DFT results

Q: What does evGW0@r2SCAN give for ScHfTaO6 [P42nm] (uniaxial strain ∥ [100]: +4.5%, transverse dimensions constant)?
A: The calculated Eg^dir is 5.394 eV.

Q: What does DFT (PBEsol) give for Ta2Si3C4Ge [I-4m2]?
A: The volume is 14 Å3/atom.

Q: What does DD-r2SCANH give for Na2PtIBr5 [P1]?
A: The calculated energy gap is 2.9 eV.

Task: estimate the MACE-MPA-0 (machine-learned potential) result for Zr4AuAlN2 [P-6m2] (remark: without LO-TO splitting).
Answer: maximum zone-center phonon frequency (no LO-TO splitting) 431 cm-1